The point defect O(i) in AlAs (q = -2) was studied in HSE06 (partly with r2SCAN force constants) + T-matrix (remark: not checked against measurements; the defect's scattering is probably a little low; a charged defect's resonance can depend on the cell's size), where its lowest resonant phonon-scattering frequency, sharp or broad, from the scattering phase shifts equals 3.7 THz.

Co on Sn's site in rutile SnO2 in P42/mnm (charge 0, spin 1/2, about D2h symmetry, nucleus: Sn with 6 O at 2.05 to 2.08 Å, 3.15 Å from the atom with the most spin, mean of 2 alike) was studied in HSE06 (remark: the isotropic part lacks core polarization), where its smallest-magnitude principal value of the ¹¹⁹Sn hyperfine tensor equals -19.3 MHz, its intermediate-magnitude principal component of the tin-119 hyperfine interaction equals -20.8 MHz and its principal ¹¹⁹Sn hyperfine coupling constant of largest magnitude equals -23.7 MHz.

crystalline germanium (Fd-3m) with 6.8×10²⁰ cm⁻³ of beryllium impurities occupying 1.56% of the lattice sites (periodic dopants in the neutral charge state, undoped r2SCAN lattice vectors, spin-orbit effects omitted, bottom of the conduction band taken at L) was studied in HSE06 on r2SCAN geometries (remark: not checked against measurements), where its shift of the lowest split CBM level upon doping equals 0.057 eV, its spectral weight of the lowest level of the split conduction band edge equals 83 %, its energy shift on doping of the second-lowest component of the split conduction band minimum equals 0.286 eV and its spectral weight of the second-lowest sublevel of the split CBM equals 14 %.

HfSSe(Se-Hf-S)/ZrS2 on sliding AbC AbC → AbC BcA, HfSSe on top and its atoms listed from the bottom (stacking notation starts at the bottom, capitals mark anions, common in-plane lattice imposed on the layers) was studied in r2SCAN+rVV10 (remark: not checked against measurements), where its interlayer binding energy per unit area in AbC AbC stacking equals 17.36 meV/Å^2, its sliding barrier out of AbC AbC stacking equals 26.38 meV per unit cell, its sliding barrier normalized by interface area, out of AbC AbC stacking equals 2.247 meV/Å^2, its energy barrier for sliding out of AbC BcA stacking equals 4.21 meV per unit cell and its peak interlayer shear stress out of AbC AbC stacking equals 436 MPa.